La3PdInS7 (P63); hybrid DFT (HSE06); calculated bandgap energy 0.93 eV
PmPb<sub>3</sub>NaO<sub>5</sub> (P-6, #174); DFT (r2SCAN) (remark: 4f levels left out); calculated bandgap energy 1.93 eV
Sn<sub>2</sub>BaS<sub>2</sub> (P-3m1, #164); r2SCAN+rVV10; calculated bandgap energy 0.00 eV
GaBa<sub>2</sub>O<sub>3</sub> (P2<sub>1</sub>, #4); DFT (r2SCAN); calculated bandgap energy 1.87 eV